DFT results

Within HSE06, ReFePt intermetallic [P3m1, trigonal] (remark: not the ground state; doubtful) is found to have a wavenumber of the lowest-lying optical phonon at the Brillouin zone centre (negative if imaginary) of -34.19 cm^-1.
Ga2In2BN5 [Imm2, orthorhombic] was studied in DD-RSH-CAM, where its calculated smallest direct gap equals 2.074 eV.
Within r2SCAN, Ag4S3O3 [P1, triclinic] (remark: without LO-TO splitting) is found to have a highest-frequency Γ mode without LO–TO splitting of 521 cm^-1.
Within HSE06, Zn5S2SeTe2 [R3m, rhombohedral] (uniaxial [1-100] strain of +1.5%) is found to have an a of 4.124 Å, a c-axis lattice parameter of 49.91 Å, a density ρ of 4.963 g/cm3, a ⟨d_NN⟩ of 2.456 Å, a minimum distance from Te to its nearest neighbors of 2.585 Å and a d_max from Te to its first coordination shell of 2.659 Å.